DFT results

formula  symmetry  system  expt.  theory  computed band gap [eV]
B4 Fe3 Ni1  Imm2, No. 44  +1.2% biaxial strain in the (010) plane  -  DFT-PBEsol  0.0
high quartz (silica)  -  +1.5% uniaxial strain along [1-100]  unstrained SiO2 (phase not stated): band gap 9.0 eV (indirect)  DFT-PBE  5.6
Al1 In1 Sb2  Cm, No. 8  +0.75% biaxial strain in the (010) plane  -  HSE06@PBE  1.0
Hf1 O8 Si2 Zr1  I$\bar{4}$m2, No. 119  -  -  HSE06@PBE  7.0